{"compound": "a single Al adatom at an A step (with a square microfacet), with Zn in every second site of its edge, of Al(111)", "method": "DFT (PBEsol)", "remark": "the same calculation in r2SCAN+rVV10 missed its lab check on metal adatoms; the adatom is metastable, as it's lower once it enters or rearranges the surface; the added element's arrangement is assumed", "adsorption energy at the step foot, relative to the free atom (negative = bound) [eV]": -3.690}
{"compound": "Os/Os(0001), single adatom at a B-type step", "method": "DFT (PBEsol)", "remark": "the same calculation in r2SCAN+rVV10 missed its lab check on metal adatoms", "adsorption energy at the step foot, relative to the free atom (negative = bound) [eV]": -8.173}
{"compound": "Ti/Ti(0001), single adatom at a B-type step", "method": "RPBE", "remark": "the same calculation in r2SCAN+rVV10 missed its lab check on metal adatoms; functionals disagree on its spin", "adsorption energy at the step foot, relative to the free atom (negative = bound) [eV]": -4.656}
{"compound": "single Zn adatom at a close-packed step of Ni(100)", "method": "RPBE", "remark": "the same calculation in r2SCAN+rVV10 missed its lab check on metal adatoms", "adsorption energy at the step foot, relative to the free atom (negative = bound) [eV]": -1.644}